{"compound": "polar orthorhombic (Pca21) ZrO2 with Sb on 12.5% of the cation sites and compensating vacancies on 3.12% of the O sites", "system": "stress-free, one quasi-random Zr28Sb4O62 cell, uniform polarization reversal with the polar and spacer layers swapping roles", "method": "DFT (PBEsol)", "remark": "the same calculation in r2SCAN+rVV10 missed its lab check; real films switch at far lower fields", "forward intrinsic coercive field (maximum-slope estimate from the switching path) [MV/cm]": 8.1, "Ec (intrinsic, max. path slope, backward) [MV/cm]": 2.7}
{"compound": "wurtzite-structure Al0.67Sc0.33N with 12.5% of its cation sites occupied by Y", "system": "0 GPa, one Al26Sc16Y6N48 quasirandom supercell, spatially uniform +P to −P switching through P6_3/mmc", "method": "r2SCAN meta-GGA", "remark": "the same calculation in r2SCAN+rVV10 missed its lab check; real films switch at far lower fields", "forward intrinsic coercive field (maximum-slope estimate from the switching path) [MV/cm]": 13.2, "Ec (intrinsic, max. path slope, backward) [MV/cm]": 12.9}
{"compound": "wurtzite-type AlN with zinc substituted on 4.17% and zirconium on 4.17% of the cation sites", "system": "0 GPa, one Al44Zn2Zr2N48 quasirandom supercell, spatially uniform +P to −P switching through P6_3/mmc", "method": "DFT-LDA", "remark": "the same calculation in r2SCAN+rVV10 missed its lab check; real films switch at far lower fields", "forward intrinsic coercive field (maximum-slope estimate from the switching path) [MV/cm]": 24.5, "Ec (intrinsic, max. path slope, backward) [MV/cm]": 24.5}
{"compound": "strontium-doped HfO2 in the polar Pca2_1 phase, Sr on 3.12% of cation sites with compensating V_O on 1.56% of O sites", "system": "ε = 0% (biaxial), (111) film, Hf31SrO63 SQS supercell, uniform P reversal, oxygen moving across the cation planes via a Pbcm structure", "method": "DFT-LDA", "remark": "the same calculation in r2SCAN+rVV10 missed its lab check; real films switch at far lower fields", "forward intrinsic coercive field (maximum-slope estimate from the switching path) [MV/cm]": 21.5, "Ec (intrinsic, max. path slope, backward) [MV/cm]": 19.7}
{"compound": "wurtzite-type GaN with calcium substituted on 4.17% and zirconium on 4.17% of the cation sites", "system": "0 GPa, one Ga44Ca2Zr2N48 quasirandom supercell, spatially uniform +P to −P switching through P6_3/mmc", "method": "r2SCAN meta-GGA", "remark": "the same calculation in r2SCAN+rVV10 missed its lab check; real films switch at far lower fields", "forward intrinsic coercive field (maximum-slope estimate from the switching path) [MV/cm]": 35.3, "Ec (intrinsic, max. path slope, backward) [MV/cm]": 34.2}
{"compound": "polar orthorhombic (Pca21) HfO2 with La on 12.5% of the cation sites and F on 6.25% of the anion sites", "system": "no applied stress, Hf28La4O60F4 quasirandom supercell (one configuration), homogeneous reversal via polar-spacer layer interchange", "method": "DFT-LDA", "remark": "the same calculation in r2SCAN+rVV10 missed its lab check; another path to the same state is lower; real films switch at far lower fields", "forward intrinsic coercive field (maximum-slope estimate from the switching path) [MV/cm]": 19.3, "Ec (intrinsic, max. path slope, backward) [MV/cm]": 15.1}
{"compound": "polar Pca2₁ ZrO2 with cation-site fractions of 3.12% Ca and 3.12% Mo", "system": "zero stress, single Zr30CaMoO64 SQS, homogeneous polarization switching via the tetragonal phase", "method": "r2SCAN meta-GGA", "remark": "the same calculation in r2SCAN+rVV10 missed its lab check; real films switch at far lower fields", "forward intrinsic coercive field (maximum-slope estimate from the switching path) [MV/cm]": 7.3, "Ec (intrinsic, max. path slope, backward) [MV/cm]": 6.8}
{"compound": "wurtzite-structure Al0.75Sc0.25N with 16.7% of its cation sites occupied by La", "system": "(0001) film, +2% biaxial strain, Al28Sc12La8N48 SQS cell, homogeneous polarization switching via the h-BN-like structure", "method": "r²SCAN+rVV10", "remark": "this method missed its lab check; real films switch at far lower fields", "forward intrinsic coercive field (maximum-slope estimate from the switching path) [MV/cm]": 21.0, "Ec (intrinsic, max. path slope, backward) [MV/cm]": 22.0}
{"compound": "wurtzite-structure AlN with 16.7% of its cation sites occupied by Y", "system": "0 GPa, one Al40Y8N48 quasirandom supercell, spatially uniform +P to −P switching through P6_3/mmc", "method": "DFT-LDA", "remark": "the same calculation in r2SCAN+rVV10 missed its lab check; real films switch at far lower fields", "forward intrinsic coercive field (maximum-slope estimate from the switching path) [MV/cm]": 23.5, "Ec (intrinsic, max. path slope, backward) [MV/cm]": 23.2}
{"compound": "calcium-doped HfO2 in the polar Pca2_1 phase, Ca on 3.12% of cation sites with compensating V_O on 1.56% of O sites", "system": "ε = +1% (biaxial), (111) film, Hf31CaO63 SQS supercell, uniform P reversal, oxygen moving across the cation planes via a Pbcm structure", "method": "r²SCAN+rVV10", "remark": "this method missed its lab check; real films switch at far lower fields", "forward intrinsic coercive field (maximum-slope estimate from the switching path) [MV/cm]": 19.8, "Ec (intrinsic, max. path slope, backward) [MV/cm]": 18.3}
{"compound": "ZrO2:Ti (Pca2₁, Ti on 6.25% of cation sites)", "system": "ε = -3% (biaxial), (001) film, Zr30Ti2O64 SQS supercell, uniform P reversal, oxygen moving across the cation planes via a Pbcm structure", "method": "DFT-LDA", "remark": "the same calculation in r2SCAN+rVV10 missed its lab check; real films switch at far lower fields", "forward intrinsic coercive field (maximum-slope estimate from the switching path) [MV/cm]": 14.6, "Ec (intrinsic, max. path slope, backward) [MV/cm]": 15.0}
{"compound": "Sc-doped polar orthorhombic (Pca2_1) HfO2 with Sc on 6.25% of cation sites, compensating vacancies on 1.56% and uncompensated vacancies on 3.12% of the O sites", "system": "zero stress, single Hf30Sc2O61 SQS, homogeneous polarization switching via the tetragonal phase", "method": "r2SCAN meta-GGA", "remark": "the same calculation in r2SCAN+rVV10 missed its lab check; real films switch at far lower fields", "forward intrinsic coercive field (maximum-slope estimate from the switching path) [MV/cm]": 16.2, "Ec (intrinsic, max. path slope, backward) [MV/cm]": 12.7}
{"compound": "polar Pca2₁ HfO2 with cation-site fractions of 3.12% In and 3.12% Nb", "system": "no applied stress, Hf30InNbO64 quasirandom supercell (one configuration), homogeneous reversal via polar-spacer layer interchange", "method": "r2SCAN meta-GGA", "remark": "the same calculation in r2SCAN+rVV10 missed its lab check; real films switch at far lower fields", "forward intrinsic coercive field (maximum-slope estimate from the switching path) [MV/cm]": 19.1, "Ec (intrinsic, max. path slope, backward) [MV/cm]": 17.9}
{"compound": "wurtzite Zn0.67Mg0.33O with Sn on 2.08% of the cation sites and compensating vacancies on 2.08% of the cation sites", "system": "stress-free, one quasi-random Zn30Mg16SnO48 cell, uniform polarization reversal through the layered hexagonal structure", "method": "DFT-LDA", "remark": "the same calculation in r2SCAN+rVV10 missed its lab check; real films switch at far lower fields", "forward intrinsic coercive field (maximum-slope estimate from the switching path) [MV/cm]": 5.1, "Ec (intrinsic, max. path slope, backward) [MV/cm]": 6.7}
{"compound": "wurtzite-structure AlN with 16.7% of its cation sites occupied by Sc", "system": "(0001) film, -1% biaxial strain, Al40Sc8N48 SQS cell, homogeneous polarization switching via the h-BN-like structure", "method": "r²SCAN+rVV10", "remark": "this method missed its lab check; real films switch at far lower fields", "forward intrinsic coercive field (maximum-slope estimate from the switching path) [MV/cm]": 34.9, "Ec (intrinsic, max. path slope, backward) [MV/cm]": 35.0}
{"compound": "polar orthorhombic (Pca21) ZrO2 with La on 6.25% of the cation sites and compensating vacancies on 1.56% of the O sites, with the dopants filling adjacent cation planes in turn, normal to the polar phase's b axis", "system": "stress-free, Zr30La2O63 cell, uniform polarization reversal with oxygen crossing the cation planes, through Pbcm", "method": "DFT (PBEsol)", "remark": "the same calculation in r2SCAN+rVV10 missed its lab check; real films switch at far lower fields", "forward intrinsic coercive field (maximum-slope estimate from the switching path) [MV/cm]": 15.7, "Ec (intrinsic, max. path slope, backward) [MV/cm]": 15.7}
{"compound": "wurtzite-structure Ga0.75Sc0.25N with 2.08% of its cation sites occupied by B", "system": "0 GPa, one Ga35Sc12BN48 quasirandom supercell, spatially uniform +P to −P switching through P6_3/mmc", "method": "DFT (PBEsol)", "remark": "the same calculation in r2SCAN+rVV10 missed its lab check; real films switch at far lower fields", "forward intrinsic coercive field (maximum-slope estimate from the switching path) [MV/cm]": 23.2, "Ec (intrinsic, max. path slope, backward) [MV/cm]": 23.1}
{"compound": "polar orthorhombic (Pca21) HfO2 with Si on 6.25% of the cation sites", "system": "(111) film at -1% biaxial strain, one quasi-random Hf30Si2O64 cell, uniform polarization reversal with oxygen crossing the cation planes, through Pbcm", "method": "r²SCAN+rVV10", "remark": "this method missed its lab check; real films switch at far lower fields", "forward intrinsic coercive field (maximum-slope estimate from the switching path) [MV/cm]": 20.0, "Ec (intrinsic, max. path slope, backward) [MV/cm]": 23.4}
{"compound": "scandium-doped ZrO2 in the polar Pca2_1 phase, Sc on 6.25% of cation sites with compensating V_O on 1.56% of O sites", "system": "ε = 0% (biaxial), (111) film, Zr30Sc2O63 SQS supercell, uniform P reversal, oxygen moving across the cation planes via a Pbcm structure", "method": "DFT (PBEsol)", "remark": "the same calculation in r2SCAN+rVV10 missed its lab check; real films switch at far lower fields", "forward intrinsic coercive field (maximum-slope estimate from the switching path) [MV/cm]": 15.4, "Ec (intrinsic, max. path slope, backward) [MV/cm]": 15.0}
{"compound": "Hf-doped wurtzite AlN with Hf on 18.8% of cation sites and charge-compensating vacancies on 6.25% of cation sites", "system": "0 GPa, one Al36Hf9N48 quasirandom supercell, spatially uniform +P to −P switching through P6_3/mmc", "method": "r²SCAN+rVV10", "remark": "this method missed its lab check; real films switch at far lower fields", "forward intrinsic coercive field (maximum-slope estimate from the switching path) [MV/cm]": 13.3, "Ec (intrinsic, max. path slope, backward) [MV/cm]": 14.9}
{"compound": "wurtzite GaN with Y on 33.3% of the cation sites", "system": "(0001) film at -1% biaxial strain, one quasi-random Ga32Y16N48 cell, uniform polarization reversal through the layered hexagonal structure", "method": "DFT-LDA", "remark": "the same calculation in r2SCAN+rVV10 missed its lab check; real films switch at far lower fields", "forward intrinsic coercive field (maximum-slope estimate from the switching path) [MV/cm]": 30.7, "Ec (intrinsic, max. path slope, backward) [MV/cm]": 31.9}
{"compound": "wurtzite GaN with Ca on 6.25% of the cation sites and compensating vacancies on 2.08% of the N sites", "system": "stress-free, one quasi-random Ga45Ca3N47 cell, uniform polarization reversal through the layered hexagonal structure", "method": "DFT-LDA", "remark": "the same calculation in r2SCAN+rVV10 missed its lab check; real films switch at far lower fields", "forward intrinsic coercive field (maximum-slope estimate from the switching path) [MV/cm]": 40.1, "Ec (intrinsic, max. path slope, backward) [MV/cm]": 40.0}
{"compound": "wurtzite Al0.67Sc0.33N with La on 16.7% of the cation sites", "system": "(0001) film at -3% biaxial strain, one quasi-random Al24Sc16La8N48 cell, uniform polarization reversal through the layered hexagonal structure", "method": "r²SCAN+rVV10", "remark": "this method missed its lab check; real films switch at far lower fields", "forward intrinsic coercive field (maximum-slope estimate from the switching path) [MV/cm]": 40.8, "Ec (intrinsic, max. path slope, backward) [MV/cm]": 37.9}
{"compound": "polar Pca2₁ ZrO2 with cation-site fractions of 6.25% Ga and 6.25% Ta", "system": "zero stress, single Zr28Ga2Ta2O64 SQS, homogeneous polarization switching via the tetragonal phase", "method": "r2SCAN meta-GGA", "remark": "the same calculation in r2SCAN+rVV10 missed its lab check; real films switch at far lower fields", "forward intrinsic coercive field (maximum-slope estimate from the switching path) [MV/cm]": 5.5, "Ec (intrinsic, max. path slope, backward) [MV/cm]": 6.6}
{"compound": "polar orthorhombic (Pca21) Hf0.5Zr0.5O2", "system": "biaxially strained (0%) (111) film, single Hf16Zr16O64 SQS, coherent polarization reversal through the tetragonal structure", "method": "DFT (PBEsol)", "remark": "the same calculation in r2SCAN+rVV10 missed its lab check; real films switch at far lower fields", "forward intrinsic coercive field (maximum-slope estimate from the switching path) [MV/cm]": 14.3, "Ec (intrinsic, max. path slope, backward) [MV/cm]": 14.4}
{"compound": "polar orthorhombic (Pca21) Hf0.5Zr0.5O2 with Ti on 6.25% of the cation sites", "system": "(111) film at +2% biaxial strain, one quasi-random Hf15Zr15Ti2O64 cell, uniform polarization reversal with the polar and spacer layers swapping roles", "method": "DFT (PBEsol)", "remark": "the same calculation in r2SCAN+rVV10 missed its lab check; another path to the same state is lower; real films switch at far lower fields", "forward intrinsic coercive field (maximum-slope estimate from the switching path) [MV/cm]": 11.4, "Ec (intrinsic, max. path slope, backward) [MV/cm]": 11.6}
{"compound": "aluminum-doped HfO2 in the polar Pca2_1 phase, Al on 6.25% of cation sites with compensating V_O on 1.56% of O sites", "system": "zero stress, single Hf30Al2O63 SQS, homogeneous polarization switching via the tetragonal phase", "method": "r2SCAN meta-GGA", "remark": "the same calculation in r2SCAN+rVV10 missed its lab check; the tetragonal structure is distorted; real films switch at far lower fields", "forward intrinsic coercive field (maximum-slope estimate from the switching path) [MV/cm]": 11.4, "Ec (intrinsic, max. path slope, backward) [MV/cm]": 8.3}
{"compound": "wurtzite AlN", "system": "stress-free, uniform polarization reversal through the layered hexagonal structure", "method": "DFT (PBEsol)", "remark": "the same calculation in r2SCAN+rVV10 missed its lab check; real films switch at far lower fields", "forward intrinsic coercive field (maximum-slope estimate from the switching path) [MV/cm]": 28.2, "Ec (intrinsic, max. path slope, backward) [MV/cm]": 27.9}
{"compound": "wurtzite-structure ZnO with 25% of its cation sites occupied by Cd", "system": "0 GPa, one Zn36Cd12O48 quasirandom supercell, spatially uniform +P to −P switching through P6_3/mmc", "method": "DFT (PBEsol)", "remark": "the same calculation in r2SCAN+rVV10 missed its lab check; real films switch at far lower fields", "forward intrinsic coercive field (maximum-slope estimate from the switching path) [MV/cm]": 17.1, "Ec (intrinsic, max. path slope, backward) [MV/cm]": 16.8}
{"compound": "wurtzite-structure Al0.67Sc0.33N with 4.17% of its cation sites occupied by B", "system": "0 GPa, one Al30Sc16B2N48 quasirandom supercell, spatially uniform +P to −P switching through P6_3/mmc", "method": "DFT-LDA", "remark": "the same calculation in r2SCAN+rVV10 missed its lab check; real films switch at far lower fields", "forward intrinsic coercive field (maximum-slope estimate from the switching path) [MV/cm]": 11.6, "Ec (intrinsic, max. path slope, backward) [MV/cm]": 11.6}
{"compound": "polar orthorhombic (Pca21) HfO2 with Si on 3.12% of the cation sites and uncompensated vacancies on 3.12% of the O sites", "system": "stress-free, one quasi-random Hf31SiO62 cell, uniform polarization reversal through the tetragonal structure", "method": "DFT-LDA", "remark": "the same calculation in r2SCAN+rVV10 missed its lab check; the tetragonal structure is distorted; real films switch at far lower fields", "forward intrinsic coercive field (maximum-slope estimate from the switching path) [MV/cm]": 20.9, "Ec (intrinsic, max. path slope, backward) [MV/cm]": 16.4}
{"compound": "wurtzite-structure AlN with an overall cation-site La fraction of 16.7% and the dopants filling adjacent cation layers along c in turn", "system": "free of stress, Al40La8N48 per cell, coherent 180° polarization switching through the hexagonal layered form", "method": "DFT (PBEsol)", "remark": "the same calculation in r2SCAN+rVV10 missed its lab check; real films switch at far lower fields", "forward intrinsic coercive field (maximum-slope estimate from the switching path) [MV/cm]": 31.4, "Ec (intrinsic, max. path slope, backward) [MV/cm]": 31.5}